Calculated properties

RbHgI$_{3}$ (Ama2); r2SCAN+rVV10; formation energy: -0.9 eV/atom
Hf$_{2}$SiAsTe$_{2}$ (P$\bar{4}$m2); DFT (PBEsol); phonon-limited resistivity at 300 K along the best direction: 11.18 μΩ cm; ratio of the highest to the lowest resistivity by direction: 10.11; phonon-limited resistivity at 77 K by Ziman's formula: 2.25 μΩ cm; rise of the phonon-limited resistivity with temperature at 300 K: 0.378 % per K; Drude lifetime of the electrons at 300 K: 20.9 fs; plasma energy in PBEsol: 3.82 eV
KSbO$_{2}$ (C2/c); r2SCAN meta-GGA; static dielectric constant: 10
FrAcHf$_{2}$O$_{6}$ (Pmn2$_{1}$); HSE06 hybrid DFT; theoretical least direct gap: 4.84 eV